Simulation summary

Calculations on the TS of the silylation Ni(CH2CHCH2)2(g) + Si2H6(g) → Ni(CH2CHCH2)(SiH3)(g) + SiH3CH2CHCH2(g) (singlet pathway) with ωB97X-D3(BJ) yield a r(Ni–C) for the bond being broken of 1.99 angstrom, a Mayer bond order of the breaking Ni–C bond of 1.31, a breaking Si-Si bond distance of 3.26 angstrom, a Mayer bond order of the breaking Si-Si bond of 0.07, an interatomic distance R(Ni-Si) of the incipient bond of 2.23 angstrom and a BO_Mayer(Ni–Si) of the forming bond of 0.72. Calculations on nickel replacing silver at the intrinsic stacking fault on the (111) plane in Ag (Fm-3m) with r2SCAN (remark: this method missed its lab check) yield a change in fault energy per 1% of sites, estimated for a dilute random solid solution of 1.4 mJ/m². Calculations on a Ga atom (bonded to 4 O at 1.81 to 1.96 Å) in amorphous gallium-zinc oxide (5:1 Ga:Zn) (sample 1, generated by quenching, no defect introduced) with r2SCAN with semicore states (remark: such values missed their lab check; a learned potential made the glass) yield a nuclear quadrupole coupling constant C_Q of ⁷¹Ga of 18.2 MHz. Calculations on a free-standing (111) slab, 0.62 nm thick, of NiSi2 (Fm-3m) (6 atomic layers, Si termination top and bottom, bulk-truncated d_12(Si–Ni) = 0.78 Å, ordered H adatoms (8 nm⁻²) on the top face only, 300 K, I ∥ [10-1], site-projected within atomic spheres) with r2SCAN (remark: magnetic here, unlike the bulk, perhaps spuriously) yield a relative contribution of atomic layer 6 from the top (silicon) to the ballistic conductance of 13.1 %. Calculations on a Zn atom (bonded to 4 O; 3.96 Å from the defect) at interstitial H (charge -1; as H on metal; nearest metals Zn at 1.7 Å, Ga at 1.7 Å, Zn at 2.8 Å, Zn at 2.9 Å and Ga at 3.1 Å) in amorphous multicomponent oxide with In, Ga and Zn cations in a mole ratio of 5:1:3 with r2SCAN (remark: such values missed their lab check; a learned potential made the glass; usually not the lowest form at this charge; includes a lasting rearrangement of the glass; the sign means little, as η is near 1) yield a zinc-67 quadrupolar coupling C_Q of -16.0 MHz and a quadrupolar asymmetry parameter η_Q of 0.97. With r2SCAN+rVV10, we obtain for a neutral Bi atom on Si's site in H-covered Si(001)-2×1 (2.36 nm² cell) (remark: its k-points omit Γ, so the gap may be too wide; the dopant has lost some of that site's bonds) a calculated gap of the thin slab with its surface states (with Bi in the top atomic layer) of 1.10 eV. With LAK on r2SCAN geometries, we obtain for a Ga atom (neighbours O at 1.83, 1.93, 1.93 and 2.21 Å; H at 1.61 Å; nearest metal Ga at 3.03 Å; 1.61 Å from the defect) at an O vacancy holding one H (charge 0; as H on metal; the missing O was bonded to 1 In and 3 Ga; nearest metals Ga at 2.1 Å, In at 2.1 Å, Ga at 2.3 Å, Ga at 2.4 Å and Ga at 3.3 Å) in amorphous indium-gallium oxide (1:2 In:Ga) (remark: a learned potential made the glass; this form is never the stable one in HSE06) a l = 0 component of the spin population in the atom's PAW augmentation sphere of 0.039 electrons, a p contribution to the atom's net spin in its projector augmented-wave (PAW) sphere of 0.041 electrons and a d-projected spin population within the atomic PAW sphere of 0.003 electrons. Calculations on the gas-phase DEA channel WF2(OH) + e⁻ → WF2 + OH⁻ with PBE0-D3(BJ)//ωB97X-D3(BJ) (remark: not checked against measurements; a ground state's spin is unsure) yield a thermodynamic threshold energy at 0 K of 2.94 eV. With ωB97M-V/SMD//B3LYP-D4 with 12 explicit outer waters, we obtain for the dissociation step [Ni(C2H4NO2)(H2O)4]⁺ = [Ni(C2H4NO2)(OH)(H2O)3] + H⁺ (aqueous) (ligand, in any protonation state: glycinate) (remark: this method missed its lab check; the method's mean absolute error on like measurements is 1.6 log units) an acid ionization constant (pK_a) at 25 °C of 10.4 and a standard Gibbs free energy of reaction at 25 °C of 59.3 kJ/mol. With TASK on r2SCAN geometries, we obtain for ZnO (P63mc) at a doping level of 2.6×10²¹ cm⁻³ (6.25% substitution of Zn by B) (periodically doped with neutral impurities, r2SCAN cell parameters from before doping, excluding SOC) (remark: not checked against measurements) a Fermi level relative to the conduction band minimum in the rigid-band model of the undoped host with the same number of electrons of 1.711 eV and a N(E_F) of the undoped host with rigid bands filled to the same electron concentration of 3.2e+21 per eV per cm³. Calculations on NH3 adsorbed on a full inhibitor layer of aniline (bound by aniline → C6H6N* + ½ H2; 1.9 per nm²) on Ru(0001) (clean surface) (1.57 nm² supercell, gas pressure 10 Pa) with transition-state theory on rev-vdW-DF2//r2SCAN+rVV10 (remark: r2SCAN+rVV10 missed its lab check on layers' densities and losses) yield a lg θ_eq for molecular adsorption at 250 °C, with no reactions considered of -5.1. Calculations on the reaction O-H* + Hf(MeCp)2Me2 → O-Hf(MeCp)2Me* + CH4 (Hf(MeCp)2Me2 = dimethylbis(methylcyclopentadienyl)hafnium) on amorphous HfO2 with 6.7 OH per nm² (1.19 nm² cell) with ωB97M-V//r2SCAN+rVV10 (remark: not checked against measurements; one patch of a glass that a learned potential made) yield a reaction energy to the adsorbed products, relative to the separated reactants of -2.70 eV, an overall reaction energy, separated reactants to separated products of -2.40 eV, a reaction energy from the separated reactants to the separated products, with the surface annealed of -2.57 eV and an E_des of the gaseous product of 0.30 eV.